At the r²SCAN+rVV10 level, substitutional bismuth on the silicon site (Bi_Si) in SrSi2-type BaSi2 (1/32 substitution) shows a substitutional energy of 0.5 eV.
At the hybrid DFT (HSE06) level, substitutional strontium on the lanthanum site (Sr_La) in Mg9LaY2 [R-3m, rhombohedral] (1/4 substitution) shows a substitutional energy of 0.2 eV.
At the DFT (r2SCAN) level, substitutional beryllium on the palladium site (Be_Pd) in L12 VPd3 (1/24 substitution) (remark: doubtful) shows a substitutional energy of 0.0 eV.
At the vdW-DF2 level, Sr substituting for Zr in Co2ZrSi2 [I4/mmm] (1 in 5) (remark: doubtful: it includes the strain energy of another functional's geometry) shows a substitutional energy of 1.4 eV.
At the r²SCAN+D3(BJ) level, substitutional chlorine on the selenium site (Cl_Se) (site 2 of 3) in ordered VSnS2.5Se1.5 [Pm, monoclinic] (1/6 substitution) shows a substitutional energy of -1.6 eV.
At the DFT (PBEsol) level, substitutional bismuth on the niobium site (Bi_Nb) in L21 NbRu2Al (1/8 substitution) shows a substitutional energy of 2.6 eV.
According to r²SCAN+D3(BJ), substitutional arsenic on the sulfur site (As_S) (site 4 of 4) in ordered TaW0.5Mo0.5S4 [Imm2, orthorhombic] (1/16 substitution) has a substitutional energy of 2.1 eV.
At the r²SCAN+SOC level, substitutional tin on the titanium site (Sn_Ti) (site 4 of 4) in HfTi4NbN6 [Pm, monoclinic] (1/8 substitution) (remark: doubtful: it includes the strain energy of another functional's geometry) shows a substitutional energy of 6.8 eV.
At the DFT (PBEsol) level, substitutional phosphorus on the oxygen site (P_O) (3-fold site) in ordered Hf0.75Ti0.25O2 [P-43m, cubic] (1/16 substitution) shows a substitutional energy of 8.5 eV.
At the DFT (LDA) level, a substitutional carbon atom (C_Si) (site 6 of 9) in Si [P21/m, monoclinic] (1/36 substitution) (remark: doubtful: it includes the strain energy of another functional's geometry) shows a substitutional energy of 1.7 eV.
At the MACE-MPA-0+D3(BJ) (machine-learned potential) level, substitutional antimony on the arsenic site (Sb_As) (6-fold site) in As2SSe2 [C2/m, monoclinic] (1/12 substitution) shows a substitutional energy of -0.2 eV.
According to r²SCAN+rVV10, substitutional chromium on the manganese site (Cr_Mn) in TaNbMoMn [P4mm, tetragonal] (1/8 substitution) has a substitutional energy of 0.3 eV.
At the DFT (LDA) level, Ti substituting for Bi (next to 6 Te) in Bi2Sb4Se3Te6 [P3m1] (1 in 6) (remark: doubtful: it includes the strain energy of another functional's geometry) shows a substitutional energy of -0.7 eV.
At the DFT (LDA) level, substitutional gold on the germanium site (Au_Ge) in Hf3Ge2 [P4/mbm, tetragonal] (1/12 substitution) (remark: doubtful: it includes the strain energy of another functional's geometry) shows a substitutional energy of 1.2 eV.
At the DFT (r2SCAN) level, substitutional nitrogen on the boron site (N_B) in Ru7B3 [P63mc, hexagonal] (1/12 substitution) shows a substitutional energy of 2.3 eV.
According to r²SCAN+D3(BJ), substitutional tellurium on the niobium site (Te_Nb) in fergusonite YNbO4 [C2/c, monoclinic] (1/8 substitution) has a substitutional energy of 7.6 eV.